DFT results

Crystal & Symmetry & Method & Result \\
\hline
tetragonal Cs3AuCl2 & I4/mmm, #139 & DD-RSH-CAM & computed smallest direct gap 4.539 eV \\
Ba2MnCo3Sb4 & C222 & PBEsol & density of states within about 0.4 eV of the Fermi level 0.897 states/eV per atom; spin polarisation near the Fermi level -21.89 %; largest spin moment on one atom 3.142 μB; energy of mixing from BaCo2Sb2 and BaMn2Sb2 in the I4/mmm structure 18.31 meV/atom; highest zone-centre vibration of the computed cell 240.0 cm⁻¹ \\